Simulation summary

TiAg2 (space group P6/mmm, hexagonal), (10-11)-oriented surface, 11.1-Å-thick slab / HISS / density of states within about 0.2 eV of the Fermi level: 0.555 states/eV per atom
HfNbSn (space group I4/mmm, tetragonal), (100)-oriented surface, 4.0-Å-thick slab / DFT-r2SCAN / density of states within about 0.2 eV of the Fermi level: 1.255 states/eV per atom
BaAsF (space group C2/m) / vdW-DF3-opt1 / density of states within about 0.2 eV of the Fermi level: 0.108 states/eV per atom
Mg5LaY2 (space group I4/mmm) / DFT-HSE06 / density of states within about 0.2 eV of the Fermi level: 0.559 states/eV per atom
Pt7Ag2 (space group P-31m, trigonal), (0001)-oriented surface, 6.9-Å-thick slab / rev-vdW-DF2 (remark: doubtful) / density of states within about 0.2 eV of the Fermi level: 1.430 states/eV per atom
MnCu2Zn6 (space group C2/m, monoclinic), (100)-oriented surface, 10.5-Å-thick slab / DFT-r2SCAN (remark: not the ground state) / density of states within about 0.2 eV of the Fermi level: 0.382 states/eV per atom / spin polarisation near the Fermi level: -12.18 % / largest spin moment on one atom: 3.800 μB
Ca5AuZn4 (space group P4/mmm), (110) surface, 10.2 Å film / r2SCAN+D3(BJ)-ATM / density of states within about 0.2 eV of the Fermi level: 0.792 states/eV per atom
CaMg2Cu4 (space group I4/mmm, tetragonal), (100)-oriented surface, 13.1-Å-thick slab / SG4 / density of states within about 0.2 eV of the Fermi level: 0.438 states/eV per atom
VMn2Zn (space group P4/mmm, tetragonal), (110)-oriented surface, 6.2-Å-thick slab / DFT (LDA) (remark: doubtful) / density of states within about 0.2 eV of the Fermi level: 0.898 states/eV per atom / spin polarisation near the Fermi level: -27.87 % / largest spin moment on one atom: 2.552 μB
trigonal BaSi2, (11-20)-oriented surface, 10.1-Å-thick slab / DFT-PBEsol / density of states within about 0.2 eV of the Fermi level: 0.327 states/eV per atom
YAgAl (space group P-6m2, hexagonal), (11-20)-oriented surface, 4.6-Å-thick slab / DFT-PBEsol (remark: doubtful: the cells may differ in a second way, such as a distortion that only some of them made, so their differences needn't come from the stated change) / density of states within about 0.2 eV of the Fermi level: 1.068 states/eV per atom
Ti3W4 (space group R-3m, rhombohedral), (0001)-oriented surface, 19.0-Å-thick slab / WC / density of states within about 0.2 eV of the Fermi level: 0.940 states/eV per atom
Hf2AlN MAX phase, (10-10)-oriented surface, 13.7-Å-thick slab / DFT-r2SCAN / density of states within about 0.2 eV of the Fermi level: 0.529 states/eV per atom
Ti4CO5 (space group C2/m, monoclinic), (100)-oriented surface, 12.2-Å-thick slab / DFT-r2SCAN / density of states within about 0.2 eV of the Fermi level: 0.329 states/eV per atom
Sr4Ag (space group I4/m) / DFT-PBEsol / density of states within about 0.2 eV of the Fermi level: 1.255 states/eV per atom
TiOCl (space group Pmmn), sheet, 2 layers / rev-vdW-DF2 / density of states within about 0.2 eV of the Fermi level: 0.531 states/eV per atom